First-principles data

Crystal; Space group; Case; Theory; Median free path of the heat carriers [nm]; Median group velocity v_g of the heat carriers [km s⁻¹]; Median τ_ph (heat carriers) [ps]
Al2AsP; I-42d; at 600 K; r2SCAN; 180; 3.6; 45
PbB2O3F2; P31m, trigonal; at T = 600 K; r2SCAN; 5.8; 2.7; 4.3
Cd4OF6; P42/nmc, tetragonal; at T = 300 K; r2SCAN; 29; 2.2; 11
In4GeS4; Pa-3; at 600 K; r2SCAN; 120; 2.0; 46
ordered Mg0.5Cd0.5Se; Cm, monoclinic; at T = 300 K; r²SCAN+rVV10; 94; 1.9; 47
HfO2; Pmn21; at 600 K; r2SCAN; 18; 3.2; 5.4
A-type promethia; -; at T = 600 K; r2SCAN; 6.1; 3.1; 2.2
Ag5MgSbO6; P-31c, trigonal; at T = 600 K; r2SCAN; 3.2; 1.7; 1.8
NiFe2(PO4)3; R-3c, rhombohedral; at T = 600 K; r²SCAN+U; 10; 3.5; 3.1
gamma-In2Se3; P61; at 300 K; r²SCAN+rVV10; 67; 1.5; 40
CaAl2Se4; Cccm, orthorhombic; at T = 600 K; r²SCAN+rVV10; 7.1; 2.3; 3.0
Mn3Al10; P63/mmc; at 300 K; r2SCAN; 28; 4.0; 6.5
BaCaSi; Pnma; at 300 K; r2SCAN; 44; 1.9; 21
Ca5GeBr12; C2/m; at 300 K; r²SCAN+rVV10; 15; 1.7; 8.4
CaMgIn2; Fm-3m, cubic; at T = 300 K; r2SCAN; 7.4; 1.6; 4.5
Cu2HgSiTe2Se2; C2, monoclinic; at T = 300 K; r²SCAN+rVV10; 60; 1.7; 34
In3AsSe3; Cm, monoclinic; at T = 300 K; r²SCAN+rVV10; 23; 1.4; 18
Cs3Y2Br9; R-3c; at 300 K; r²SCAN+rVV10; 4.6; 1.2; 3.5
lithium borocarbide; P63/mmc, hexagonal; at T = 300 K; r2SCAN; 42; 9.5; 6.8
MgSnTeO6; P321, trigonal; at T = 600 K; r2SCAN; 28; 3.3; 7.9
LaMo3(BO3)4; R32; at 600 K; r²SCAN+U; 3.0; 2.6; 1.2
BaGe6N8; Imm2, orthorhombic; at T = 600 K; r2SCAN; 15; 3.0; 5.5
Ba2Ag2AsP; P-6m2; at 600 K; r²SCAN+rVV10; 13; 2.0; 5.6
CaMg2TeO6; R3; at 300 K; r2SCAN; 37; 3.8; 8.3